HSE06 at r²SCAN's lattice predicts that Si on Al's site next to Si on Al's site in theta-Al2O3 (C2/m) (charge 0, Cs symmetry) has a d_avg(Si–O) for the second of two defect Si atoms (2 O neighbors) of 1.747 angstrom and an average Si–O bond length over 2 bonds to one of the two Si atoms in the defect of 1.747 angstrom.